Simulation summary

a-InGaZnO₄ (low density, 5.53 g/cc), O atom (bonded to 1 In, 1 Ga and 2 Zn at 1.94 to 2.27 Å), defect-free, melt-quenched sample 4 by LAK on r2SCAN geometries (remark: such values missed their lab check; a learned potential made the glass) => quadrupole coupling C_Q of ¹⁷O -3.78 MHz
SiOCH model surface of methylated a-SiO₂ (2.8 Si-CH₃/nm², 1.4 OH/nm²), acetylacetone (enol) adsorbed, 1.45 nm² supercell, gas pressure 10 Pa by transition-state theory on HSE06-D3(BJ)//r2SCAN+rVV10 (remark: not checked against measurements; one patch of a glass that a learned potential made; the slab may have a lower form) => log10 of the equilibrium fractional coverage by the intact molecule, ignoring reactions (250 °C) -5.6